First-principles data

PBEsol on r2SCAN+rVV10 geometries run on Pca2_1 Hf0.5Zr0.5O2 (001) slab in vacuum (6 cation layers), polar axis c, Hf and Zr in alternate planes, 1×2 cell, with 2 × (OH⁻ added on the positive face and H⁺ added on the negative face), doped with 1 Ge for Hf per 53 Å² cell, dopants in the outermost cation layer at the polarization's negative face (remark: not checked against measurements; includes a lasting rearrangement of the host) finished: solution energy (taking up rutile GeO2 and giving off monoclinic HfO2) = -0.661 eV per Ge